Calculated properties

- pristine Mo(110), surface Mo atom (bonded to 10 Mo, and to C of the adsorbate; level with the adsorbate-free surface's top heavy atom; one of 4 alike) beside the adsorbed product of the step AlMe2* → AlMe* + Me* (earlier: AlMe3 monomer dissociates at its bond to Me), coverage 0.89 per nm²: r²SCAN ΔSCF on r²SCAN+rVV10 geometries (remark: its lab check passed, but had no case like this; the product may have lower forms) Fermi-referenced Mo 3d5/2 XPS binding energy calibrated to a single measured peak 227.76 eV, XPS chemical shift of Mo 3d5/2 from the substrate component -0.13 eV, initial-state contribution to the Mo 3d5/2 core-level shift relative to the substrate peak -0.02 eV, final-state (screening) contribution to the Mo 3d5/2 binding energy shift from the substrate line -0.11 eV